First-principles data

| crystal | symmetry | functional | remark | result | experiment |
|---|---|---|---|---|---|
| V-Ni compound VNi5 | Cmmm | MACE-MPA-0 (machine-learned potential) | - | Voigt–Reuss–Hill shear modulus 103.8 GPa; E_VRH 267.9 GPa; Voigt-Reuss-Hill Poisson ratio ν_VRH 0.291; polycrystalline longitudinal elastic wave velocity vl 6.416 km/s; polycrystalline shear wave velocity 3.483 km/s; Debye temperature ΘD from the average sound velocity 518.0 K | - |
| strontium magnesium platinum germanide (SrMgPtGe2) | I-4m2 | PET-OMat-S (machine-learned potential) | - | Voigt–Reuss–Hill shear modulus 39.73 GPa; E_VRH 100.0 GPa; elastic stiffness coefficient c11 111.5 GPa; elastic stiffness coefficient c12 36.97 GPa; elastic stiffness coefficient c13 49.64 GPa; elastic stiffness coefficient c33 131.3 GPa | - |
| barium scandium vanadium oxide (Ba2ScVO6) | Fm-3m | PBEsol | - | Voigt–Reuss–Hill shear modulus 100.7 GPa; E_VRH 250.8 GPa; elastic stiffness coefficient c11 294.5 GPa; elastic stiffness coefficient c12 98.80 GPa; elastic stiffness coefficient c44 102.6 GPa | - |
| Cd-Ag-Zn compound CdAgZn | P-6m2 | PET-MAD-S 1.6 (machine-learned potential) | - | Voigt–Reuss–Hill shear modulus 22.68 GPa; E_VRH 62.09 GPa; elastic stiffness coefficient c11 134.2 GPa; elastic stiffness coefficient c12 69.67 GPa; elastic stiffness coefficient c13 48.70 GPa; elastic stiffness coefficient c33 113.5 GPa | - |
| Hg4MgSe2Te3 | I-4m2 | PBEsol | - | Voigt–Reuss–Hill shear modulus 12.62 GPa; E_VRH 34.53 GPa; elastic stiffness coefficient c11 67.33 GPa; elastic stiffness coefficient c12 26.62 GPa; elastic stiffness coefficient c13 38.27 GPa; elastic stiffness coefficient c33 51.83 GPa | - |
| Sr4Mg2SbAs3 | Cm | PET-OMat-S (machine-learned potential) | - | Voigt–Reuss–Hill shear modulus 23.11 GPa; E_VRH 57.37 GPa; frequency of the highest optical mode at Γ in the computed cell 257.8 1/cm; alloy formation enthalpy from the Cmc21 parent compounds Sr2MgSb2 and Sr2MgAs2 3.433 meV atom⁻¹; Voigt-Reuss-Hill Poisson ratio ν_VRH 0.241; polycrystalline longitudinal elastic wave velocity vl 4.100 km/s | - |
| barium tungsten oxide (Ba3WO6) | R-3 | PBEsol | - | Voigt–Reuss–Hill shear modulus 23.55 GPa; E_VRH 64.94 GPa; elastic stiffness coefficient c11 131.6 GPa; elastic stiffness coefficient c12 67.93 GPa; elastic stiffness coefficient c13 72.35 GPa; elastic stiffness coefficient c33 116.1 GPa | - |
| Co-Ni-Cu compound CoNi3Cu2 | P3m1 | EAM (force field) | - | Voigt–Reuss–Hill shear modulus 72.41 GPa; E_VRH 187.3 GPa; elastic stiffness coefficient c11 276.5 GPa; elastic stiffness coefficient c12 104.1 GPa; elastic stiffness coefficient c13 78.47 GPa; elastic stiffness coefficient c33 282.6 GPa | - |
| ordered Hf0.5Ti0.5Ag | P4mm | PET-MAD-S 1.6 (machine-learned potential) | - | Voigt–Reuss–Hill shear modulus 48.40 GPa; E_VRH 128.6 GPa; elastic stiffness coefficient c11 161.2 GPa; elastic stiffness coefficient c12 121.7 GPa; elastic stiffness coefficient c13 106.2 GPa; elastic stiffness coefficient c33 144.5 GPa | - |
| ordered Mg0.5Cd0.5O | R3m | LDA | - | Voigt–Reuss–Hill shear modulus 28.80 GPa; E_VRH 79.90 GPa; elastic stiffness coefficient c11 159.2 GPa; elastic stiffness coefficient c12 87.24 GPa; elastic stiffness coefficient c13 89.81 GPa | - |
| potassium cerium iron oxide (KCe2FeO6) | R-3 | CHGNet 0.3.0+D3(BJ) (machine-learned potential) | - | Voigt–Reuss–Hill shear modulus 29.62 GPa; E_VRH 76.84 GPa; elastic stiffness coefficient c11 161.1 GPa; elastic stiffness coefficient c12 84.48 GPa; elastic stiffness coefficient c13 16.17 GPa; elastic stiffness coefficient c33 79.31 GPa | - |
| Y-Mn-Ga compound YMn2Ga2 | I4/mmm | PET-OMat-S (machine-learned potential) | not the ground state | Voigt–Reuss–Hill shear modulus 37.47 GPa; E_VRH 96.74 GPa; elastic stiffness coefficient c11 88.22 GPa; elastic stiffness coefficient c12 61.87 GPa; elastic stiffness coefficient c13 69.59 GPa; elastic stiffness coefficient c33 137.2 GPa | - |
| Cd3HgSe2Te2 | P3m1 | PBEsol | - | Voigt–Reuss–Hill shear modulus 13.75 GPa; E_VRH 37.49 GPa; elastic stiffness coefficient c11 64.75 GPa; elastic stiffness coefficient c12 38.97 GPa; elastic stiffness coefficient c13 32.28 GPa; elastic stiffness coefficient c33 74.10 GPa | - |
| Al2Ga3P4Sb | R3m | MACE-MPA-0 (machine-learned potential) | - | Voigt–Reuss–Hill shear modulus 35.90 GPa; E_VRH 93.10 GPa; elastic stiffness coefficient c11 126.2 GPa; elastic stiffness coefficient c12 49.48 GPa; elastic stiffness coefficient c13 47.48 GPa; elastic stiffness coefficient c33 146.5 GPa | - |
| Cd2PSb3Si2 | C2 | SG4 | - | Voigt–Reuss–Hill shear modulus 25.10 GPa; E_VRH 65.85 GPa; frequency of the highest optical mode at Γ in the computed cell 440.3 1/cm; Voigt-Reuss-Hill Poisson ratio ν_VRH 0.312; polycrystalline longitudinal elastic wave velocity vl 4.207 km/s; polycrystalline shear wave velocity 2.201 km/s | - |
| AsBa2Ga2P3Sr | Cm | SevenNet-0 (machine-learned potential) | - | Voigt–Reuss–Hill shear modulus 14.74 GPa; E_VRH 38.71 GPa; Voigt-Reuss-Hill Poisson ratio ν_VRH 0.313; polycrystalline longitudinal elastic wave velocity vl 3.444 km/s; polycrystalline shear wave velocity 1.796 km/s; Debye temperature ΘD from the average sound velocity 199.3 K | - |
| potassium gallium fluoride (K2GaF5) | P4/mmm | PET-MAD-S 1.6 (machine-learned potential) | - | Voigt–Reuss–Hill shear modulus 13.63 GPa; E_VRH 35.28 GPa; elastic stiffness coefficient c11 46.75 GPa; elastic stiffness coefficient c12 4.26 GPa; elastic stiffness coefficient c13 16.77 GPa; elastic stiffness coefficient c33 122.0 GPa | - |
| AuS2Sb | Cm | PET-MAD-S 1.6+D3(BJ) (machine-learned potential) | - | Voigt–Reuss–Hill shear modulus 18.85 GPa; E_VRH 49.03 GPa; Voigt-Reuss-Hill Poisson ratio ν_VRH 0.300 | - |
| pyrite-type MgSe2 | - | PET-OMAD-S (machine-learned potential) | - | Voigt–Reuss–Hill shear modulus 27.39 GPa; E_VRH 69.68 GPa; elastic stiffness coefficient c11 91.13 GPa; elastic stiffness coefficient c12 30.78 GPa; elastic stiffness coefficient c44 25.68 GPa; frequency of the highest optical mode at Γ in the computed cell 264.2 1/cm | - |
| scandium indium aluminum nitride (Sc2InAlN4) | Cmmm | LDA | - | Voigt–Reuss–Hill shear modulus 153.6 GPa; E_VRH 373.5 GPa; Voigt-Reuss-Hill Poisson ratio ν_VRH 0.216; polycrystalline longitudinal elastic wave velocity vl 8.683 km/s; polycrystalline shear wave velocity 5.229 km/s | - |
| In5N3P2 | R3m | PET-MAD-S 1.6 (machine-learned potential) | - | Voigt–Reuss–Hill shear modulus 40.15 GPa; E_VRH 105.9 GPa; elastic stiffness coefficient c11 157.4 GPa; elastic stiffness coefficient c12 64.60 GPa; elastic stiffness coefficient c13 60.44 GPa; elastic stiffness coefficient c33 191.2 GPa | - |
| strontium lanthanum tantalum selenide (Sr2LaTaSe6) | R-3 | PET-OMat-S (machine-learned potential) | - | Voigt–Reuss–Hill shear modulus 19.26 GPa; E_VRH 50.94 GPa; elastic stiffness coefficient c11 81.41 GPa; elastic stiffness coefficient c12 42.07 GPa; elastic stiffness coefficient c13 34.37 GPa; elastic stiffness coefficient c33 56.29 GPa | - |
| AlGaNP | R3m | PBEsol | - | Voigt–Reuss–Hill shear modulus 51.72 GPa; E_VRH 134.0 GPa; elastic stiffness coefficient c11 170.7 GPa; elastic stiffness coefficient c12 72.95 GPa; elastic stiffness coefficient c13 62.68 GPa; elastic stiffness coefficient c33 259.1 GPa | - |
| ZrTiNb2N4 | Pmmm | SevenNet-l3i5 (machine-learned potential) | - | Voigt–Reuss–Hill shear modulus 93.35 GPa; E_VRH 251.7 GPa; Voigt-Reuss-Hill Poisson ratio ν_VRH 0.348; polycrystalline longitudinal elastic wave velocity vl 7.441 km/s; polycrystalline shear wave velocity 3.592 km/s; Debye temperature ΘD from the average sound velocity 541.7 K | - |
| CoAs2 | P21/c | PBEsol | - | Voigt–Reuss–Hill shear modulus 100.1 GPa; E_VRH 245.6 GPa; Voigt-Reuss-Hill Poisson ratio ν_VRH 0.227; polycrystalline longitudinal elastic wave velocity vl 6.069 km/s; polycrystalline shear wave velocity 3.609 km/s; Debye temperature ΘD from the average sound velocity 482.0 K | - |
| Ba2Pd3Ga | Pmm2 | MACE-MPA-0 (machine-learned potential) | - | Voigt–Reuss–Hill shear modulus 16.11 GPa; E_VRH 43.31 GPa; Voigt-Reuss-Hill Poisson ratio ν_VRH 0.344; polycrystalline longitudinal elastic wave velocity vl 3.172 km/s; polycrystalline shear wave velocity 1.547 km/s; Debye temperature ΘD from the average sound velocity 171.9 K | - |
| tantalum cobalt arsenide (TaCo2As2) | P-3m1 | PET-OMat-S (machine-learned potential) | - | Voigt–Reuss–Hill shear modulus 45.81 GPa; E_VRH 125.5 GPa; elastic stiffness coefficient c11 225.2 GPa; elastic stiffness coefficient c12 122.8 GPa; elastic stiffness coefficient c13 128.7 GPa; elastic stiffness coefficient c33 238.7 GPa | - |
| ordered Ga0.4Sc0.6N | R3m | MACE-MPA-0 (machine-learned potential) | - | Voigt–Reuss–Hill shear modulus 37.22 GPa; E_VRH 101.1 GPa; elastic stiffness coefficient c11 192.9 GPa; elastic stiffness coefficient c12 90.06 GPa; elastic stiffness coefficient c13 76.07 GPa; elastic stiffness coefficient c33 199.2 GPa | - |
| barium aluminum germanide (Ba2Al3Ge) | P-6m2 | SevenNet-0 (machine-learned potential) | - | Voigt–Reuss–Hill shear modulus 11.54 GPa; E_VRH 30.93 GPa; elastic stiffness coefficient c11 53.08 GPa; elastic stiffness coefficient c12 30.99 GPa; elastic stiffness coefficient c13 21.21 GPa; elastic stiffness coefficient c33 42.34 GPa | - |
| CdGeO3 | R-3c | MACE-MPA-0 (machine-learned potential) | - | Voigt–Reuss–Hill shear modulus 78.90 GPa; E_VRH 206.1 GPa; frequency of the highest optical mode at Γ in the computed cell 674.2 1/cm; Voigt-Reuss-Hill Poisson ratio ν_VRH 0.306; polycrystalline longitudinal elastic wave velocity vl 6.267 km/s; polycrystalline shear wave velocity 3.312 km/s | CdGeO3 (garnet): transverse speed of sound = 2.95 km/s (polycrystal, sample density 6.50 g/cm3); CdGeO3 (phase not stated): longitudinal speed of sound = 4.78 km/s (polycrystal, complex structure, not garnet, bulk density 5.71 g/cm3) |
| CoHgC4N4Se3S | P1 | MACE-MPA-0 (machine-learned potential) | - | Voigt–Reuss–Hill shear modulus 4.96 GPa; E_VRH 12.59 GPa; Voigt-Reuss-Hill Poisson ratio ν_VRH 0.271; polycrystalline longitudinal elastic wave velocity vl 2.219 km/s; polycrystalline shear wave velocity 1.245 km/s; Debye temperature ΘD from the average sound velocity 144.1 K | - |
| Ir-Cu-Zn compound Ir2CuZn | P4mm | MACE-MPA-0 (machine-learned potential) | - | Voigt–Reuss–Hill shear modulus 96.09 GPa; E_VRH 250.4 GPa; elastic stiffness coefficient c11 421.2 GPa; elastic stiffness coefficient c12 119.7 GPa; elastic stiffness coefficient c13 169.2 GPa; elastic stiffness coefficient c33 221.2 GPa | - |